According to DFT-r2SCAN, orthorhombic Sr2YScPt4Zn2 [C222, orthorhombic] has a density of states within about 0.4 eV of the Fermi energy of 0.513 states/eV per atom, a largest normal-mode wavenumber at the simulation cell's Brillouin-zone center of 238.5 1/cm and an enthalpy of mixing ΔH_mix from the I-4m2 end members SrScPt2Zn and SrYPt2Zn of 3.053 meV/atom. At the DFT-PBEsol level, tetragonal hafnium vanadium oxide HfVO4 [I41md, tetragonal] shows a density of states within about 0.4 eV of the Fermi energy of 0.355 states/eV per atom, a spin polarization near the Fermi level of 93.48 % and a largest atomic spin magnetic moment of 0.847 μB. At the optPBE-vdW level, monoclinic Zr2PSe2 [C2/m, monoclinic] shows a density of states within about 0.4 eV of the Fermi energy of 0.334 states/eV per atom and a largest normal-mode wavenumber at the simulation cell's Brillouin-zone center of 358.9 1/cm. At the r²SCAN+D3(BJ)-ATM level, tetragonal intermetallic CaY2Cu2Au [I4mm, tetragonal] (on the lattice of CaY2Pt2Au) shows a density of states within about 0.4 eV of the Fermi energy of 0.592 states/eV per atom. According to DFT-PBEsol, monoclinic intermetallic Ti6LiZn2Sn3 [C2/m, monoclinic] has a density of states within about 0.4 eV of the Fermi energy of 0.886 states/eV per atom, a polycrystalline shear modulus in the Voigt-Reuss-Hill approximation of 59.79 GPa, a Young's modulus (Voigt–Reuss–Hill average) of 151.8 GPa, a largest normal-mode wavenumber at the simulation cell's Brillouin-zone center of 442.6 1/cm, an enthalpy of mixing ΔH_mix from the P4/mmm end members Ti2ZnSn and Ti2LiSn of -4.874 meV/atom and a ν (Hill average) of 0.270. According to r²SCAN+SOC, orthorhombic Ga3AlSbP2N [Pmm2, orthorhombic] has a density of states within about 0.4 eV of the Fermi energy of 0.070 states/eV per atom and an enthalpy of mixing ΔH_mix from the Pmm2 end members Ga3AlSb3N and Ga3AlP3N of 13.23 meV/atom. According to optB88-vdW, trigonal titanium tantalum carbide TiTa5C6 [P-3m1, trigonal] has a density of states within about 0.4 eV of the Fermi energy of 0.314 states/eV per atom. According to v2-sregTM, monoclinic Gd2Co2Si3Ge3 [C2, monoclinic] has a density of states within about 0.4 eV of the Fermi energy of 0.339 states/eV per atom, a spin polarization near the Fermi level of -6.03 % and a largest atomic spin magnetic moment of 6.783 μB. At the DFT-r2SCAN level, orthorhombic Ti4Ta4SiGe3 [Amm2, orthorhombic] (-2.4% biaxial strain in the (100) plane) shows a density of states within about 0.4 eV of the Fermi energy of 0.541 states/eV per atom, a strain-induced change in total energy of 24.75 meV/atom and a ⟨σ∥⟩ (tension positive) of -10.18 GPa. At the DFT-HSE06 level, tetragonal intermetallic CrMoNi8 [P4/m, tetragonal] shows a density of states within about 0.4 eV of the Fermi energy of 0.617 states/eV per atom, a polycrystalline shear modulus in the Voigt-Reuss-Hill approximation of 90.80 GPa, a Young's modulus (Voigt–Reuss–Hill average) of 242.1 GPa, a largest normal-mode wavenumber at the simulation cell's Brillouin-zone center of 280.8 1/cm, an enthalpy of mixing ΔH_mix from the I4/m end members CrNi4 and MoNi4 of 4.705 meV/atom and a ν (Hill average) of 0.333. According to DFT-r2SCAN, WNbC2 [P31m] has a density of states within about 0.4 eV of the Fermi energy of 0.303 states/eV per atom. At the GFN1-xTB (tight binding) level, rhombohedral Pt3Se4S4 [R3, rhombohedral] shows a density of states within about 0.4 eV of the Fermi energy of 0.467 states/eV per atom and a largest normal-mode wavenumber at the simulation cell's Brillouin-zone center of 393.0 1/cm. At the SCAN+rVV10 level, monoclinic PdTa2S4Se2 [C2/m, monoclinic] shows a density of states within about 0.4 eV of the Fermi energy of 0.141 states/eV per atom. According to DFT-HSE06, orthorhombic intermetallic NbTa5 [Cmmm, orthorhombic] has a density of states within about 0.4 eV of the Fermi energy of 1.101 states/eV per atom. According to DFT-PBEsol, orthorhombic intermetallic TaNb3V4Al4 [Pmm2, orthorhombic] (+1% biaxial strain in the (001) plane, other dimensions held) has a density of states within about 0.4 eV of the Fermi energy of 0.894 states/eV per atom, a strain-induced change in total energy of 3.776 meV/atom and a ⟨σ∥⟩ (tension positive) of 3.811 GPa. According to BEEF-vdW, monoclinic intermetallic TaAu4 [C2/m, monoclinic] (on the lattice of VAu4) has a density of states within about 0.4 eV of the Fermi energy of 0.755 states/eV per atom. According to DFT (LDA), orthorhombic barium beryllium silicide BaBeSi [Pnma, orthorhombic] has a density of states within about 0.4 eV of the Fermi energy of 0.294 states/eV per atom, a polycrystalline shear modulus in the Voigt-Reuss-Hill approximation of 19.34 GPa, a Young's modulus (Voigt–Reuss–Hill average) of 50.42 GPa, a ν (Hill average) of 0.304, an isotropic aggregate VP of 4.126 km/s and a transverse acoustic velocity vT in polycrystalline form of 2.191 km/s. According to DFT-PBEsol, rhombohedral intermetallic Zr2VW [R-3m, rhombohedral] has a density of states within about 0.4 eV of the Fermi energy of 1.391 states/eV per atom and a largest atomic spin magnetic moment of 1.922 μB. At the DFT-PBEsol level, orthorhombic intermetallic TiFe5 [Cmmm, orthorhombic] (remark: doubtful: it relaxed to a cell whose proportions differ from the given one's by over 8%) shows a density of states within about 0.4 eV of the Fermi energy of 0.722 states/eV per atom, a spin polarization near the Fermi level of 10.33 % and a largest atomic spin magnetic moment of 2.143 μB. According to r²SCAN+SOC, tetragonal BaSrCuO2Se [I4/mmm, tetragonal] (+1% biaxial strain in the (001) plane) has a density of states within about 0.4 eV of the Fermi energy of 0.329 states/eV per atom, a strain-induced change in total energy of 2.455 meV/atom and a ⟨σ∥⟩ (tension positive) of 1.940 GPa. According to DFT-HSE06, orthorhombic indium gold arsenide In4AuAs5 [Imm2, orthorhombic] has a density of states within about 0.4 eV of the Fermi energy of 0.304 states/eV per atom. According to r²SCAN+D4, monoclinic Sr2Mg2Ag4AlIn3 [Cm, monoclinic] has a density of states within about 0.4 eV of the Fermi energy of 0.381 states/eV per atom and an enthalpy of mixing ΔH_mix from the P-3m1 end members SrMgAg2In2 and SrMgAg2Al2 of 2.507 meV/atom. According to optB88-vdW, zincblende GaBi [F-43m, cubic] has a density of states within about 0.4 eV of the Fermi energy of 0.150 states/eV per atom. At the DFT-PBEsol level, Mn3AuN [P-4m2] shows a density of states within about 0.4 eV of the Fermi energy of 0.897 states/eV per atom, a largest normal-mode wavenumber at the simulation cell's Brillouin-zone center of 641.9 1/cm and a largest atomic spin magnetic moment of 2.690 μB. At the DFT-PBEsol level, trigonal titanium tantalum vanadium nitride TiTa2V3N6 [P3m1, trigonal] shows a density of states within about 0.4 eV of the Fermi energy of 0.350 states/eV per atom, a polycrystalline shear modulus in the Voigt-Reuss-Hill approximation of 238.8 GPa, a Young's modulus (Voigt–Reuss–Hill average) of 579.6 GPa, a single-crystal elastic constant C11 of 621.2 GPa, a single-crystal elastic constant C12 of 197.8 GPa and a single-crystal elastic constant C13 of 135.8 GPa. At the r²SCAN+D3(BJ) level, triclinic Ag2BrICl2 [P1, triclinic] shows a density of states within about 0.4 eV of the Fermi energy of 0.527 states/eV per atom, a largest normal-mode wavenumber at the simulation cell's Brillouin-zone center of 261.9 1/cm and an enthalpy of mixing ΔH_mix from the Pm end members Ag2BrCl3 and Ag2BrI3 of -8.707 meV/atom. At the DFT-r2SCAN level, CrWPt10 [I4/mmm] shows a density of states within about 0.4 eV of the Fermi energy of 1.033 states/eV per atom, a spin polarization near the Fermi level of -4.47 %, a largest normal-mode wavenumber at the simulation cell's Brillouin-zone center of 265.3 1/cm, a largest atomic spin magnetic moment of 2.397 μB and an enthalpy of mixing ΔH_mix from the P4/mmm end members CrPt5 and WPt5 of -6.202 meV/atom. According to r²SCAN+SOC, Nb11Os [Immm] (at 6 GPa) has a density of states within about 0.4 eV of the Fermi energy of 1.037 states/eV per atom. According to DFT-HSE06, monoclinic intermetallic ZrScRh10 [C2/m, monoclinic] (-0.75% uniaxial strain along [100]) has a density of states within about 0.4 eV of the Fermi energy of 0.757 states/eV per atom, a strain-induced change in total energy of 0.596 meV/atom and an axial stress under uniaxial loading (tensile positive) of -1.678 GPa. According to r²SCAN-L, rhombohedral Au6TeO6 [R-3, rhombohedral] has a density of states within about 0.4 eV of the Fermi energy of 0.256 states/eV per atom. At the optB88-vdW level, tetragonal intermetallic MgInZr8Au2 [I4/mmm, tetragonal] shows a density of states within about 0.4 eV of the Fermi energy of 0.890 states/eV per atom. At the HISS+SOC level, triclinic intermetallic NbW5 [P-1, triclinic] shows a density of states within about 0.4 eV of the Fermi energy of 0.236 states/eV per atom.